DFT results

| Compound | Symmetry | Method | Remark | Pt4AgCu5–Pt4AgTi5 mixing energy (Pmmm endmembers as reference) [meV atom⁻¹] |
|---|---|---|---|---|
| Pt4AgTi4Cu | Pmm2 | DFT (PBEsol) | doubtful: the cell and its end members may not have kept one structure | -37.83 |
| Pt4AgTi3Cu2 | Pmmm | MACE-MPA-0 (machine-learned potential) | doubtful: the cell and its end members may not have kept one structure | -92.43 |